Computed values

Compound & Case & Method & Remark & Mean on-site electrostatic potential of layer 5 with respect to that of layer 4 (layers labeled from the bottom) [mV] & Interlayer electron transfer from layer 4 up to layer 5 [×10¹² cm⁻²] & Mean on-site electrostatic potential of layer 6 with respect to that of layer 5 (layers labeled from the bottom) [mV] & Interlayer electron transfer from layer 5 up to layer 6 [×10¹² cm⁻²] \\
\hline
6-layer stack of BN in Ab Bc Ca Ab Bc Ca stacking & stacking order: bottom → top, anions: uppercase & r²SCAN+rVV10 & not checked against measurements & 122.0 & -3.20 & 93.8 & -2.95 \\